Computed values

formula; space group; system; method; remark; result
MnCo; Pmma; P = 4 GPa; HSE12; -; "density of states within about 0.2 eV of the Fermi level 0.385 states/eV per atom; mean Fermi velocity 6.551 10⁵ m/s"
Rb2GeF6; Fm-3m; cell parameters taken from Cs2GeF6; HSE06@PBE; -; theoretical smallest direct gap 8.282 eV
La2Pd3NiAl2; P3m1; -; PET-OMat-S (machine-learned potential); -; energy of formation -0.79 eV/atom
NbWGeC3; P3m1; -; PET-MAD-S 1.6 (machine-learned potential); -; bulk modulus 191 GPa
CsRbCdZn2O4; Cm; -; DFT-LDA; doubtful; hole mass (harmonic mean over directions) 1.663 m_e
LiSnBr3; P21/m; -; r2SCAN meta-GGA; -; "lattice constant a 7.247 Å; lattice constant b 4.345 Å; lattice constant c 10.22 Å; density 3.772 g/cm³; mean distance to the nearest neighbour 2.669 Å; β of the conventional cell 90.77 °"
SrHgF4; P4/mmm; -; GGA-PBEsol; -; volume 15.1 Å³/atom
CdAg6Al; P4/mmm; -; GGA-PBEsol; -; "lowest optical phonon at the zone centre (negative if imaginary) 69.46 cm⁻¹; resistivity from phonons at 300 K (in the basal plane) 5.606 μΩ cm; resistivity from phonons at 300 K (along c) 5.074 μΩ cm; electron-phonon coupling constant λ 0.291; electrons' mean free path at 300 K 18.33 nm"
CsLiHfBr4Cl2; C2; -; r2SCAN meta-GGA; -; energy of formation -2.00 eV/atom
MgAuCuSn; F-43m; -; GGA-PBEsol; doubtful: the cell is unstable against strain in DFT; "elastic constant C11 77.16 GPa; elastic constant C12 95.37 GPa; elastic constant C44 13.78 GPa"
YWO4; Cmmm; -3% biaxial strain in (001), no Poisson relaxation; HSE06 hybrid DFT; without LO-TO splitting; top optical phonon 896 cm-1
Ti3Nb3Pt2; Pmm2; -; SOGGA; -; volume 16.0 Å³/atom
PbLaZnNbO6; R3; -; SevenNet-0 (machine-learned potential); -; lowest optical phonon at the zone centre (negative if imaginary) 79.27 cm⁻¹
SnPbGe2Te6; P312; +1% biaxial strain in (0001), no Poisson relaxation; rVV10; -; "density of states within about 0.2 eV of the Fermi level 0.498 states/eV per atom; energy relative to the unstrained cell 1.617 meV/atom; mean in-plane stress, positive in tension 0.693 GPa"
W3SnS7Se; P3m1; -; PET-OMat-S (machine-learned potential); doubtful: it includes the strain energy of another functional's geometry; energy of formation -0.52 eV/atom
Ga5Al2SbAs6; R3m; -; HISS+SOC; -; theoretical smallest direct gap 0.735 eV
Sn7STe6; R-3m; -; r2SCAN meta-GGA; -; "density 6.218 g/cm³; mean distance to the nearest neighbour 3.128 Å; lattice constant a 4.451 Å; lattice constant c 76.03 Å; mean distance from the Sn site to its 6 nearest neighbours 3.146 Å"
Sn3Ge7; R3m; -; r2SCAN meta-GGA; -; energy of formation 0.09 eV/atom
TiAuIn2; P4/mmm; -; HSE06 hybrid DFT; -; volume 19.1 Å³/atom
CsRbSe; F-43m; -; r2SCAN meta-GGA; -; mean electron mass 0.34 m_e
Ba2CdCu; R3m; -; HSE06 hybrid DFT; without LO-TO splitting; top optical phonon 130 cm-1
Ta3VC4; Pm-3m; -; HSE06 hybrid DFT; -; "density of states within about 0.4 eV of the Fermi level 0.354 states/eV per atom; highest zone-centre vibration of the computed cell 672.7 cm⁻¹; energy of mixing from TaC and VC in the Fm-3m structure 47.16 meV/atom"
MoAu5; C2/m; -; GGA-PBEsol; -; volume 16.7 Å³/atom
Hf2SiO; P63/mmc; (0001)-plane biaxial strain: +1.5%; PET-OMat-S (machine-learned potential); -; volume 14.9 Å³/atom